DFT results

crystal; space group; functional; remark; result
Ca3Fe4Sn13; Pm-3n; r2SCAN meta-GGA; the magnetic order is undecided; magnetic moment 0.10 μB/atom
K2[B(OH)3](C4H2O4); P2_12_12_1; r2SCAN meta-GGA; -; bulk modulus K 20 GPa
W3C2; P6_3/mcm; r2SCAN meta-GGA; -; E_f 0.04 eV/atom
Mn2PbAs2; I4/mmm; r2SCAN with spin-orbit coupling in second variation; -; μ_orb of the most magnetic atom (r2SCAN) 0.024 Bohr magnetons
Cs3RbPb2Sn2; C2; HSE06 with spin-orbit coupling; -; "HSE06 spin-splitting energy ΔE at the CBM 0.000 meV; coefficient of the k-linear term in the conduction-band-edge spin splitting calculated with HSE06 0.14 eV Å; HSE06 Rashba fraction of the CBM spin texture 22 %; single-axis share of the spin texture at the conduction band minimum in HSE06 88 %; overall single-axis fraction of the CBM spin texture (HSE06) 88 %; HSE06 VBM valley splitting 0.000 meV"
Ba2SmMgN3; C2/m; r2SCAN meta-GGA; 4f levels left out; theoretical band gap 1.10 eV
AgAs3; I-42d; r2SCAN+rVV10; -; mean atomic volume 24.1 Å³/atom
CuScS2; P3m1; HSE06 hybrid DFT; -; magnetic moment 0.00 μB/atom